DFT results

[r²SCAN] amorphous oxide with a metal composition of In:Ga:Zn = 1:4:1, Zn atom (bonded to 4 O and 1 H; to 4 O without the defect; 1.86 Å from the defect) at interstitial H (charge -1; as H on metal; nearest metals Ga at 1.7 Å, Zn at 1.9 Å, Zn at 2.6 Å, Ga at 3.1 Å and Ga at 3.3 Å) (remark: not checked against measurements; a learned potential made the glass; usually not the lowest form at this charge; without the cell's charged background, about 0.2 eV higher per unit of positive charge; with the core hole its sign may differ): initial-state ΔBE(Zn 1s) vs. the Zn mean in the defect-free film = 0.05 eV, Zn 1s binding energy shift in the initial-state approximation, relative to the same atom without the defect = -0.08 eV
[r²SCAN] amorphous Ga-Zn-O with Ga:Zn = 1:5, Zn atom (neighbours O at 1.96, 1.97 and 2.15 Å; H at 1.65 Å; nearest metal Zn at 2.80 Å; 1.65 Å from the defect) at an O vacancy holding one H (charge -1; as H on metal; the missing O was bonded to 4 Zn; nearest metals Zn at 1.6 Å, Zn at 1.8 Å, Zn at 2.1 Å, Zn at 2.3 Å and Zn at 3.1 Å) (remark: not checked against measurements; a learned potential made the glass; it may ionize in a larger cell; metals trap two of the electrons, and in HSE06 such forms are almost never as stable as charge +1; without the cell's charged background, about 0.2 eV higher per unit of positive charge; with the core hole its sign may differ): initial-state ΔBE(Zn 1s) vs. the Zn mean in the defect-free film = 0.64 eV, Zn 1s binding energy shift in the initial-state approximation, relative to the same atom without the defect = 0.50 eV
[r²SCAN] amorphous oxide with a metal composition of In:Ga:Zn = 2:3:1, Zn atom (bonded to 5 O; 3.63 Å from the defect) at interstitial H (charge +1; as a hydroxyl; nearest metals Ga at 2.6 Å, Zn at 2.6 Å, In at 2.7 Å, In at 2.7 Å and In at 2.7 Å) (remark: not checked against measurements; a learned potential made the glass; the structure isn't a minimum in HSE06; includes a lasting rearrangement of the glass; without the cell's charged background, about 0.2 eV higher per unit of positive charge; with the core hole its sign may differ): initial-state ΔBE(Zn 1s) vs. the Zn mean in the defect-free film = -0.09 eV, Zn 1s binding energy shift in the initial-state approximation, relative to the same atom without the defect = 0.21 eV
[r²SCAN] amorphous In-Zn-O with In:Zn = 1:1, Zn atom (bonded to 4 O; 2.99 Å from the defect) at an O vacancy (charge 0; the missing O was bonded to 2 In and 2 Zn; nearest metals Zn at 1.7 Å, In at 1.8 Å, In at 2.1 Å, Zn at 2.3 Å and Zn at 3.0 Å) (remark: not checked against measurements; a learned potential made the glass; with the core hole its sign may differ): initial-state ΔBE(Zn 1s) vs. the Zn mean in the defect-free film = 0.15 eV, Zn 1s binding energy shift in the initial-state approximation, relative to the same atom without the defect = -0.10 eV
[r²SCAN] amorphous In-Zn-O with In:Zn = 5:1, Zn atom (bonded to 4 O; 2.57 Å from the defect) at interstitial H (charge -1; as a hydroxyl; nearest metals Zn at 2.5 Å, Zn at 2.6 Å, In at 2.7 Å, In at 2.7 Å and In at 2.8 Å) (remark: not checked against measurements; a learned potential made the glass; it may ionize in a larger cell; metals trap two of the electrons, and in HSE06 such forms are almost never as stable as charge +1; without the cell's charged background, about 0.2 eV higher per unit of positive charge; with the core hole its sign may differ): initial-state ΔBE(Zn 1s) vs. the Zn mean in the defect-free film = -0.13 eV, Zn 1s binding energy shift in the initial-state approximation, relative to the same atom without the defect = -0.14 eV
[r²SCAN] amorphous oxide with a metal composition of In:Ga:Zn = 1:3:6, Zn atom (bonded to 4 O; 3.58 Å from the defect) at an O vacancy holding one H (charge -1; as H on metal; the missing O was bonded to 2 Ga and 1 Zn; nearest metals Ga at 1.7 Å, Zn at 1.9 Å, Ga at 2.5 Å, Zn at 3.2 Å and Ga at 3.3 Å) (remark: not checked against measurements; a learned potential made the glass; it may ionize in a larger cell; metals trap two of the electrons, and in HSE06 such forms are almost never as stable as charge +1; without the cell's charged background, about 0.2 eV higher per unit of positive charge; with the core hole its sign may differ): initial-state ΔBE(Zn 1s) vs. the Zn mean in the defect-free film = -0.10 eV, Zn 1s binding energy shift in the initial-state approximation, relative to the same atom without the defect = -0.04 eV
[r²SCAN] amorphous Ga-Zn-O with Ga:Zn = 1:2, Zn atom (bonded to 4 O; 3.72 Å from the defect) (the higher in shift of 2 such) at interstitial H (charge -1; as a hydroxyl; nearest metals Ga at 2.3 Å, Ga at 2.5 Å, Ga at 2.5 Å, Zn at 3.0 Å and Zn at 3.5 Å) (remark: not checked against measurements; a learned potential made the glass; metals trap two of the electrons, and in HSE06 such forms are almost never as stable as charge +1; without the cell's charged background, about 0.2 eV higher per unit of positive charge; with the core hole its sign may differ): initial-state ΔBE(Zn 1s) vs. the Zn mean in the defect-free film = 0.57 eV, Zn 1s binding energy shift in the initial-state approximation, relative to the same atom without the defect = -0.04 eV
[r²SCAN] amorphous Ga-Zn-O with Ga:Zn = 1:1, Zn atom (bonded to 2 O and 1 H; to 3 O without the defect; 1.71 Å from the defect) at an O vacancy holding one H (charge +1; as H on metal; the missing O was bonded to 2 Ga and 1 Zn; nearest metals Ga at 1.8 Å, Zn at 2.0 Å, Ga at 2.8 Å, Ga at 3.5 Å and Ga at 3.6 Å) (remark: not checked against measurements; a learned potential made the glass; without the cell's charged background, about 0.2 eV higher per unit of positive charge; with the core hole its sign may differ): initial-state ΔBE(Zn 1s) vs. the Zn mean in the defect-free film = 1.41 eV, Zn 1s binding energy shift in the initial-state approximation, relative to the same atom without the defect = 0.65 eV